Simulation summary

the reaction Ni(iPr-amd)2* → Ni(CH3CH(CH3)NC(CH3)NC(CH3)CH3)(iPr-amd)* + H* on Al/Ni-terminated NiAl(110) precovered with 8.5 H per nm² (1.64 nm² cell, iPr-amd: N,N'-diisopropylacetamidinate) was studied in rev-vdW-DF2 (remark: this method missed its lab check on clean surfaces' barriers; the barrier may be far too high, as the path may not begin at the reactant's lowest pose; the surface itself rearranges; any barrier to entering the layer is left out), where its transition-state level on the energy profile, with the gas-phase reactant as zero equals -0.77 eV.
Diffusion of interstitial Ar in Mo3Si (Pm-3n, No. 223) (at the highest saddle for diffusion in three dimensions, Ar next to 1 Si and 4 Mo) was studied in DFT-r2SCAN, where its d_min(Ar-Si) equals 2.18 angstrom, its d_min(Ar-Mo) equals 2.20 angstrom, its distance from Ar to the nearest ideal Si lattice site equals 1.51 angstrom and its jump length λ of the argon atom equals 1.28 angstrom.
O on Si's site at the intrinsic stacking fault on (111) in SiC (F-43m) (charge 0) was studied in HSE06 on r2SCAN geometries (VASP) (remark: not checked against measurements), where its E_seg at the site nearest the fault plane, negative for binding equals -0.018 eV.
A C atom (bonded to O and Mo, and to 2 Cu of the surface; one of 2 alike) of intact adsorbed Mo(CO)6 on bare Cu(100) (coverage 0.99 per nm²) was studied in PBEsol ΔSCF on r2SCAN+rVV10 geometries (remark: not checked against measurements; at best metastable, as a reacted form is lower), where its C 1s core-level shift (work function of the adsorbate-free surface added) with respect to C bound to O and Mo in gaseous molybdenum hexacarbonyl equals -3.16 eV.
Within HSE06-D3(BJ)//r2SCAN+rVV10, the reaction O-H* + BEt3 → O-BEt2* + C2H6 (first ligand exchange) on hydroxylated α-Al2O3(0001), with 15.3 bridging OH per nm² (1.37 nm² cell) (remark: other bonds change too) is found to have a calculated thin-slab Eg at the TS including surface states of 5.11 eV, a calculated final-state band gap Eg of the thin slab (with surface states, without any gas-phase product) of 5.57 eV, a slab HOMO energy vs. vacuum after reaction (any gas-phase product removed) of -6.40 eV and a post-reaction slab LUMO (vs. vacuum, any volatile product removed) of -0.84 eV.
Within ωB97M(2) with measured sublimation enthalpies, the reaction Co(CH2CHCH2)(CO)3(g) + 6 H2O(g) → Co(s) + 3 CO2(g) + 3 CO(g) + 17/2 H2(g) (remark: the same calculation in ωB97M-V missed its lab check) is found to have an enthalpy change of the reaction at 298 K of 5.90 eV.
Within PBE0-D3(BJ) on r2SCAN+rVV10 geometries, one CO molecule in GeSe2 glass (at one cell's lowest site, centred 1.74 Å from the nearest atom of the undisturbed glass, closest contact C to Se 3.22 Å) (remark: not checked against measurements; a learned potential made the glass; counted from a lower form of the glass) is found to have an energy of solution from the gas phase (negative if energetically favourable) of -0.32 eV.
a short-circuited ZrN(001)/Hf0.5Zr0.5O2(001)/ZrN(001) heterostructure with Hf0.5Zr0.5O2 in the polar orthorhombic phase (Pca2_1) (8 cation planes thick, ordered alloy, rock-salt ZrN strained to fit the film, abrupt single-domain model, polarization counted from cubic fluorite, polarized from bottom to top, with one O moved from the film's outermost layer into the electrode at the top interface, one per 53 Å², neutral cell) was studied in LDA on r2SCAN+rVV10 geometries (remark: the same calculation in r2SCAN+rVV10 missed its lab check), where its energy to transfer that O atom into the electrode equals 3.14 eV.
Within DFT-r2SCAN, Ca on Ga's site next to P on N's site in wurtzite GaN (P63mc) (net spin 0 μB at charge +1 and 1 μB at charge 0, in a metastable form at charge +1) (remark: it has rearranged away from the named sites; one vibration describes it poorly; from an extrapolated curve; such values missed their lab check) is found to have a S (q = +1, from the q = 0 geometry) of 25 and a S (q = 0, from the q = +1 geometry) of 110.
Within HISS, zinc substituting for aluminum near the interface of amorphous Al2O3 on amorphous In3GaZn2O8 (0.3 Å into the amorphous In3GaZn2O8 from interface 1, at a site bonded to 5 O, Fermi level at the VBM of amorphous In3GaZn2O8, against hcp Zn and fcc Al) (remark: one site in one model; not converged with the cell's size; a hybrid's energy for a metal is a doubtful reference; not checked against measurements) is found to have a formation energy of the +1 charge state of 4.38 eV.
A nearest-neighbor V_Al–Hf_Al pair in AlN (charge -1, spin 1/2, about C1 symmetry, nucleus: N with 3 Al at 1.87 to 1.89 Å, with the most spin) was studied in DFT-HSE06, where its ¹⁴N isotropic hyperfine coupling constant equals 29.2 MHz, its ¹⁴N dipolar HFCC A_dip (A∥ = A_iso + 2A_dip) equals 37.8 MHz, its ¹⁴N nuclear quadrupole coupling constant equals 5.53 MHz, its EFG asymmetry (Vxx − Vyy)/Vzz equals 0.03, its Voronoi atomic spin population ρ equals 0.837 electrons and its site-projected net spin of s character (PAW sphere) equals 0.021 electrons.
Within LC-ωPBE-D3(BJ)/SMD//B3LYP-D4, GeH(SiH3)2-H + NH2O⁻ (aqueous Ge-H cleavage, SiGe cluster model) (3 further explicit waters, etchant at 1 mol/L, direct path with no adduct) (remark: this method missed its lab check; the change with temperature is unreliable; ωB97M-V's barriers for Ge and SiGe are far above those from measured etch rates) is found to have a log10 of the Eyring rate constant per bond (s⁻¹) at 80 °C and 1 M etchant of -7.6.
a Si dangling bond (backed by three O) with added NH2 near the interface of SiO2 on Si0.5Ge0.5(001) strained to Si (3.2 Å into the amorphous SiO2 from interface 2) was studied in DFT-HSE06 (remark: one site in one model; shallow levels aren't counted; a lower structure may be missing; its depth differs with its charge), where its sole stable charge state within the Si0.5Ge0.5 band gap equals 0.00 e.
Within DFT-r2SCAN, a Ga atom (bonded to 4 O; 3.99 Å from the defect) at interstitial H (charge +1; as a hydroxyl; nearest metals Ga at 2.4 Å, Zn at 2.6 Å, Zn at 2.6 Å, Ga at 2.6 Å and Zn at 2.7 Å) in Ga-Zn-O in the amorphous phase (Ga:Zn at. ratio 1:1) (remark: not checked against measurements; a learned potential made the glass; without the cell's charged background, about 0.2 eV higher per unit of positive charge; with the core hole its sign may differ) is found to have an initial-state Ga 1s core-level binding energy shift relative to the Ga average in the defect-free film of 0.28 eV and an initial-state contribution to the Ga 1s binding energy shift, referenced to the same atom with no defect present of 0.04 eV.
Within r2SCAN+rVV10//rev-vdW-DF2, the reaction Si3H8* → SiH3SiHSiH3* + H* on Co/Si-terminated CoSi(100) precovered with 1.9 (EtCp) per nm² (1.56 nm² cell) (remark: the same calculation in rev-vdW-DF2 missed its lab check on clean surfaces' barriers; it may split as it lands; the barrier may be too high, as the path starts above the reactants' lowest state; the slab's lower magnetic state isn't used) is found to have a barrier height from the adsorbed reactant to the transition state of 0.55 eV.
Within rev-vdW-DF2 on r2SCAN+rVV10 geometries, the reaction Si-O + H2 → Si-H + H-O of one molecule with one Si-O bond in ordinary-density a-SiO2 constructed with a bond-switching algorithm (lowest found in a search over such bonds) (remark: barely checked against measurements; the glass is a bond-switching model; probably about 0.2 eV too low, to judge by coupled cluster on molecules; the attacked bond doesn't fully break) is found to have a barrier height ΔE‡ relative to the infinitely separated molecule and glass of 1.83 eV.